Computed values

Compound  Symmetry  Functional  Result
MnF5  P21, no. 4  r2SCAN+U+rVV10  DOS effective mass m_d* of the conduction band 4.4 mₑ; N_C (300 K) 2.3e+20 cm⁻³; energy offset of the next same-spin conduction band 0.04 eV; E_CBM(opposite spin) − E_CBM 2.19 eV; effective mass of holes 10 mₑ; effective hole mass for density of states calculations 7.0 mₑ
RuGdBa2O6  Fm-3m, no. 225  DFT (r2SCAN)  DOS effective mass m_d* of the conduction band 1.4 mₑ; N_C (300 K) 4e+19 cm⁻³; energy offset of the next same-spin conduction band 0.54 eV; effective mass of holes 2.4 mₑ; effective hole mass for density of states calculations 3.2 mₑ; N_v at 300 K 1.4e+20 cm⁻³
CrTlNa2Cl8  P2/m, no. 10  r2SCAN+U+rVV10  DOS effective mass m_d* of the conduction band 0.61 mₑ; N_C (300 K) 1.2e+19 cm⁻³; energy offset of the next same-spin conduction band 2.31 eV; E_CBM(opposite spin) − E_CBM 0.30 eV; effective mass of holes 6.0 mₑ; effective hole mass for density of states calculations 6.7 mₑ
IrTlRbF6  P-31c, no. 163  DFT (r2SCAN)  DOS effective mass m_d* of the conduction band 22 mₑ; N_C (300 K) 2.6e+21 cm⁻³; energy offset of the next same-spin conduction band 1.99 eV; effective mass of holes 26 mₑ; effective hole mass for density of states calculations 17 mₑ; N_v at 300 K 1.7e+21 cm⁻³
CdRbBr3  Pnma, no. 62  r2SCAN+rVV10  DOS effective mass m_d* of the conduction band 0.35 mₑ; N_C (300 K) 5.2e+18 cm⁻³; energy distance from the lowest conduction band to the next 0.48 eV; effective mass of holes 2.5 mₑ; effective hole mass for density of states calculations 6.0 mₑ; N_v at 300 K 3.7e+20 cm⁻³
In2PrCl5  Pnma, no. 62  r2SCAN+rVV10  DOS effective mass m_d* of the conduction band 1.3 mₑ; N_C (300 K) 3.9e+19 cm⁻³; energy distance from the lowest conduction band to the next 0.00 eV; effective mass of holes 0.59 mₑ; effective hole mass for density of states calculations 0.64 mₑ; N_v at 300 K 1.3e+19 cm⁻³
Ag3K3Sb2  R-3m, no. 166  r2SCAN+rVV10  DOS effective mass m_d* of the conduction band 0.51 mₑ; N_C (300 K) 9.2e+18 cm⁻³; energy distance from the lowest conduction band to the next 0.81 eV; effective mass of holes 1.0 mₑ; effective hole mass for density of states calculations 2.1 mₑ; N_v at 300 K 7.6e+19 cm⁻³
Tl3Ag(SeO4)2  P-3m1  DFT (r2SCAN)  DOS effective mass m_d* of the conduction band 0.71 mₑ; N_C (300 K) 1.5e+19 cm⁻³; energy distance from the lowest conduction band to the next 1.30 eV; effective mass of holes 7.1 mₑ; effective hole mass for density of states calculations 21 mₑ; N_v at 300 K 2.4e+21 cm⁻³
Y6Sr7SeF30  R-3, no. 148  DFT (r2SCAN)  DOS effective mass m_d* of the conduction band 18 mₑ; N_C (300 K) 2e+21 cm⁻³; energy distance from the lowest conduction band to the next 0.00 eV; effective mass of holes 47 mₑ; effective hole mass for density of states calculations 23 mₑ; N_v at 300 K 2.8e+21 cm⁻³
SrAlSiN3  P21  DFT (r2SCAN)  DOS effective mass m_d* of the conduction band 1.5 mₑ; N_C (300 K) 4.5e+19 cm⁻³; energy distance from the lowest conduction band to the next 0.20 eV; effective mass of holes 0.99 mₑ; effective hole mass for density of states calculations 1.4 mₑ; N_v at 300 K 3.9e+19 cm⁻³
Gd2Rb2TeS3  P3m1, no. 156  r2SCAN+rVV10  DOS effective mass m_d* of the conduction band 1.2 mₑ; N_C (300 K) 3.1e+19 cm⁻³; energy offset of the next same-spin conduction band 0.01 eV; effective mass of holes 0.84 mₑ; effective hole mass for density of states calculations 1.9 mₑ; N_v at 300 K 6.7e+19 cm⁻³
TiMg2Y3S8  R-3m, no. 166  DFT (r2SCAN)  DOS effective mass m_d* of the conduction band 0.99 mₑ; N_C (300 K) 2.5e+19 cm⁻³; energy offset of the next same-spin conduction band 0.00 eV; E_CBM(opposite spin) − E_CBM 0.40 eV; effective mass of holes 6.0 mₑ; effective hole mass for density of states calculations 7.4 mₑ
Y3ErNa4Se8  R-3m, no. 166  r2SCAN+rVV10  DOS effective mass m_d* of the conduction band 1.1 mₑ; N_C (300 K) 2.7e+19 cm⁻³; energy distance from the lowest conduction band to the next 0.01 eV; effective mass of holes 0.78 mₑ; effective hole mass for density of states calculations 1.5 mₑ; N_v at 300 K 4.6e+19 cm⁻³
RhDySr3O6  R-3c, no. 167  DFT (r2SCAN)  DOS effective mass m_d* of the conduction band 13 mₑ; N_C (300 K) 1.2e+21 cm⁻³; energy distance from the lowest conduction band to the next 0.00 eV; effective mass of holes 5.0 mₑ; effective hole mass for density of states calculations 9.6 mₑ; N_v at 300 K 7.4e+20 cm⁻³
(H3O)(H2)Cl·2H2O  Cc, no. 9  r2SCAN+rVV10  DOS effective mass m_d* of the conduction band 1.1 mₑ; N_C (300 K) 2.9e+19 cm⁻³; energy distance from the lowest conduction band to the next 1.63 eV; effective mass of holes 17 mₑ; effective hole mass for density of states calculations 20 mₑ; N_v at 300 K 2.2e+21 cm⁻³
PdFr2Cl5  P4/mmm, no. 123  r2SCAN+rVV10  DOS effective mass m_d* of the conduction band 2.7 mₑ; N_C (300 K) 1.1e+20 cm⁻³; energy offset of the next same-spin conduction band 0.25 eV; effective mass of holes 0.14 mₑ; effective hole mass for density of states calculations 3.1 mₑ; N_v at 300 K 1.3e+20 cm⁻³